Calculated properties

transition-state theory on HSE06-D3(BJ)//r2SCAN+rVV10 gives the reaction [C4H7O2]* + MoO2Cl2 → Cl* + [C4H7O2]MoO2Cl at a full inhibitor layer of butanoic acid (bound by nPrCOOH + NH2* → C4H7O2* + NH3; 4.3 per nm²), less one molecule per cell, on amorphous Si3N4 with 4.3 NH2 and 4.3 NH per nm² (1.16 nm² cell, gas at 10 Pa) (remark: not checked against measurements; an unconfirmed saddle; its edge-sharing tetrahedra may be unusually reactive; one patch of a glass that a learned potential made; the slab has a lower form; with estimated vibrations) a log10 of the rate constant of the reaction from the adsorbed state in s⁻¹ (400 °C) of 0.6.